Compound, Space group, System, Functional, Remark, Result
SrCu4Sn2, I4/mcm, electrons, r2SCAN with spin–orbit coupling, "The undoped crystal's own electrons and holes change the coefficient by 10 μV/K or more up to 10²¹ per cm³ at 300 K, up to 10²¹ at 600 K and up to 10²¹ at 900 K, and the second set's often at heavier doping and lower temperature too. Those values, of which some even have their sign reversed, hang on the overlap, and on giving electrons and holes the same relaxation time. r2SCAN can close a real gap", "S (300 K, doping 1e+18 cm⁻³) -1 μV/K; S (300 K, doping 1e+19 cm⁻³) -1 μV/K; S (300 K, doping 1e+20 cm⁻³) -1 μV/K; S (300 K, doping 1e+21 cm⁻³) 2 μV/K"
HfNb(PO4)3, R3c, holes, r2SCAN with spin–orbit coupling, "The holes are so heavy that they may hop rather than move in bands, which the calculation assumes", "S (300 K, doping 1e+18 cm⁻³) 754 μV/K; S (300 K, doping 1e+19 cm⁻³) 556 μV/K; S (300 K, doping 1e+20 cm⁻³) 357 μV/K; S (300 K, doping 1e+21 cm⁻³) 159 μV/K"
Zn4SeS3, P-43m, holes, r2SCAN with spin–orbit coupling, -, "S (300 K, doping 1e+18 cm⁻³) 536 μV/K; S (300 K, doping 1e+19 cm⁻³) 341 μV/K; S (300 K, doping 1e+20 cm⁻³) 168 μV/K; S (300 K, doping 1e+21 cm⁻³) 66 μV/K"
Y4MgSe7, Cm, holes, r2SCAN with spin–orbit coupling, "The undoped crystal's own electrons and holes change the coefficient by 10 μV/K or more up to 10¹⁸ per cm³ at 900 K, and the second set's often at heavier doping and lower temperature too. Those values hang on the gap, and on giving electrons and holes the same relaxation time. r2SCAN usually makes a gap too narrow. HSE06 gives these bands a gap of 1.31 eV", "S (300 K, doping 1e+18 cm⁻³) 450 μV/K; S (300 K, doping 1e+19 cm⁻³) 258 μV/K; S (300 K, doping 1e+20 cm⁻³) 98 μV/K; S (300 K, doping 1e+21 cm⁻³) 28 μV/K"
La5GaTe8, I-4, conduction electrons, r2SCAN with spin–orbit coupling, "The undoped crystal's own electrons and holes change the coefficient by 10 μV/K or more up to 10¹⁸ per cm³ at 900 K, and the second set's often at heavier doping and lower temperature too. Those values hang on the gap, and on giving electrons and holes the same relaxation time. r2SCAN usually makes a gap too narrow. HSE06 gives these bands a gap of 1.38 eV", "S (300 K, doping 1e+18 cm⁻³) -427 μV/K; S (300 K, doping 1e+19 cm⁻³) -236 μV/K; S (300 K, doping 1e+20 cm⁻³) -98 μV/K; S (300 K, doping 1e+21 cm⁻³) -67 μV/K"
BaAgBiSe3, P21/m, holes, HSE06 with spin–orbit coupling, -, "S (300 K, doping 1e+18 cm⁻³) 594 μV/K; S (300 K, doping 1e+19 cm⁻³) 396 μV/K; S (300 K, doping 1e+20 cm⁻³) 200 μV/K; S (300 K, doping 1e+21 cm⁻³) 19 μV/K"
Li4UO5, I4/m, conduction electrons, HSE06 with spin–orbit coupling, "The electrons are so heavy that they may hop rather than move in bands, which the calculation assumes", "S (300 K, doping 1e+18 cm⁻³) -834 μV/K; S (300 K, doping 1e+19 cm⁻³) -635 μV/K; S (300 K, doping 1e+20 cm⁻³) -437 μV/K; S (300 K, doping 1e+21 cm⁻³) -235 μV/K"
sulphur, P3221, conduction electrons, HSE06 with spin–orbit coupling, -, "S (300 K, doping 1e+18 cm⁻³) -583 μV/K; S (300 K, doping 1e+19 cm⁻³) -386 μV/K; S (300 K, doping 1e+20 cm⁻³) -199 μV/K; S (300 K, doping 1e+21 cm⁻³) -56 μV/K"
TeSe2, R-3m, conduction electrons, r2SCAN with spin–orbit coupling, "The undoped crystal's own electrons and holes change the coefficient by 10 μV/K or more up to 10¹⁸ per cm³ at 300 K, up to 10¹⁹ at 600 K and up to 10¹⁹ at 900 K, and the second set's often at heavier doping and lower temperature too. Those values hang on the gap, and on giving electrons and holes the same relaxation time. r2SCAN usually makes a gap too narrow. HSE06 gives these bands a gap of 0.25 eV", "S (300 K, doping 1e+18 cm⁻³) -154 μV/K; S (300 K, doping 1e+19 cm⁻³) -74 μV/K; S (300 K, doping 1e+20 cm⁻³) -44 μV/K"
α-BaAl2Ge2, -, holes, HSE06 with spin–orbit coupling, -, "S (300 K, doping 1e+18 cm⁻³) -8 μV/K; S (300 K, doping 1e+19 cm⁻³) -2 μV/K; S (300 K, doping 1e+20 cm⁻³) 30 μV/K; S (300 K, doping 1e+21 cm⁻³) 22 μV/K"
gallium sesquisulfide, Cm, conduction electrons, r2SCAN with spin–orbit coupling, -, "S (300 K, doping 1e+18 cm⁻³) -400 μV/K; S (300 K, doping 1e+19 cm⁻³) -221 μV/K; S (300 K, doping 1e+20 cm⁻³) -115 μV/K; S (300 K, doping 1e+21 cm⁻³) -37 μV/K"
CuGa3P2Se2, P-4m2, holes, HSE06 with spin–orbit coupling, -, "S (300 K, doping 1e+18 cm⁻³) 492 μV/K; S (300 K, doping 1e+19 cm⁻³) 305 μV/K; S (300 K, doping 1e+20 cm⁻³) 154 μV/K; S (300 K, doping 1e+21 cm⁻³) 57 μV/K"